Computed values

In the lab, PbSe (Fm-3m) at ambient pressure shows a density of 8.1 g/cm³ (300 K).
Task: estimate the r2SCAN result for PbSe (space group #221) (pressurized to 6 GPa).
Answer: lattice constant a 3.652 Å, density 9.757 g/cm³, mean distance to the nearest neighbour 3.163 Å, shortest distance from Pb to its first shell of neighbours 3.163 Å, longest distance from Pb to its first shell of neighbours 3.163 Å and change in volume -8.731 %

Task: estimate the SevenNet-l3i5 (machine-learned potential) result for MoNb<sub>3</sub>CrN<sub>5</sub> (space group #44).
Answer: volume 10.5 Å³/atom

Task: estimate the PBEsol result for BaCa3O4 (space group Pm-3m) (on the lattice of SrCa3O4).
Answer: shear modulus (Hill average) 70.00 GPa, Young's modulus (Hill average) 181.4 GPa, elastic constant C12 76.84 GPa, elastic constant C44 52.29 GPa and transverse speed of sound in a polycrystal 3.894 km/s

Q: What does CHGNet 0.3.0 (machine-learned potential) give for Sr<sub>3</sub>SnHf<sub>2</sub>O<sub>9</sub> (space group #123) (pressurized to 1.5 GPa)?
A: The volume is 14.0 Å³/atom.

Q: What does PET-OMAD-S (machine-learned potential) give for MgGeO<sub>3</sub> (space group #61) ((001) in-plane biaxial strain of -2.25%, no out-of-plane cell relaxation)?
A: The lowest optical phonon at the zone centre (negative if imaginary) is 36.98 cm⁻¹.

Q: What does PBEsol give for HfIrNi (space group #63) (remark: without LO-TO splitting)?
A: The highest zone-center phonon is 262 cm-1.

Q: What does MACE-MPA-0 (machine-learned potential) give for Ni7Pd9 (space group I4/mmm)?
A: The elastic constant C44 is 103.9 GPa, the Poisson's ratio (Hill average) is 0.330, the longitudinal speed of sound in a polycrystal is 4.927 km/s, the transverse speed of sound in a polycrystal is 2.484 km/s and the elastic Debye temperature is 347.8 K.

Q: What does PBEsol give for MnPt<sub>2</sub>Al<sub>4</sub> (space group #166)?
A: The lattice constant a is 4.212 Å, the lattice constant c is 20.27 Å, the density is 8.846 g/cm³ and the mean distance to the nearest neighbour is 2.533 Å.

Q: What does r2SCAN-L give for Ti3GaC (space group Pm-3m) (-3% biaxial strain in the (001) plane)?
A: The volume is 13.6 Å³/atom.

Task: estimate the HSE06+BSE result for thortveitite-type Sc2Ge2O7 (space group C2/m) (at 9 GPa).
Answer: median energy of the optical transitions 8.605 eV

Task: estimate the HSE06 result for Hg<sub>2</sub>MgTe<sub>3</sub> (space group #139).
Answer: lowest optical phonon at the zone centre (negative if imaginary) 24.09 cm⁻¹

Task: estimate the PBEsol result for MgCdZnSnS<sub>4</sub> (space group #82).
Answer: electron effective mass 0.51 m_e

Q: What does r2SCAN give for AlBPSb (space group #6) ((001) plane strained biaxially by -2%)?
A: The reflectance at 589 nm is 33.49 %, the refractive index at 589 nm is 3.719, the extinction coefficient at 589 nm is 0.314, the refractive index at 193 nm is 1.528 and the extinction coefficient at 193 nm is 2.861.

Q: What does HSE06 give for ordered Zn<sub>0.875</sub>Mg<sub>0.125</sub>Se<sub>0.875</sub>Te<sub>0.125</sub> (space group #156)?
A: The theoretical smallest direct gap is 1.464 eV.

Task: estimate the LDA result for ordered Mg<sub>1.5</sub>Zn<sub>0.5</sub>SnO<sub>3</sub> (space group #99) (pressurized to 6 GPa).
Answer: electron effective mass 0.28 m_e

Task: estimate the PBEsol result for ordered LaCuAl<sub>0.5</sub>In<sub>0.5</sub>Ga<sub>2</sub> (space group #25).
Answer: volume 19.4 Å³/atom

Q: What does PBEsol give for Mn8Co10NiPd (space group I4/mmm) (+1.2% biaxial strain in the (001) plane)?
A: The magnetic moment is 1.72 μB/atom.

Q: What does SCAN give for Sn<sub>2</sub>CdO<sub>3</sub> (space group #31)?
A: The hole mass (harmonic mean over directions) is 0.432 m_e.

Task: estimate the PBEsol result for Ti<sub>3</sub>Ir (space group #123).
Answer: bulk modulus 179 GPa

Q: What does PBEsol+DMFT give for gamma''-NbNi<sub>3</sub>?
A: The largest lasting moment of a d shell in the paramagnet is 0.056 μB, the largest instantaneous moment of a d shell is 1.744 μB and the mass enhancement of the quasiparticles is 1.261.

Q: What does SevenNet-0 (machine-learned potential) give for FePd6Sb (space group P4/mmm) (+3% biaxial strain in the (001) plane, other dimensions held)?
A: The energy relative to the unstrained cell is 26.05 meV/atom and the mean in-plane stress, positive in tension is 8.115 GPa.

Task: estimate the PET-OMAD-S (machine-learned potential) result for Cd3SnS3Te (space group Amm2).
Answer: volume 22.7 Å³/atom

Q: What does HSE06+D3(BJ) give for ZrSn4S4Se6 (space group P3m1)?
A: The theoretical band gap is 1.17 eV.

Q: What does r2SCAN give for AuAgS<sub>4</sub> (space group #13)?
A: The hole mass (harmonic mean over directions) is 0.529 m_e.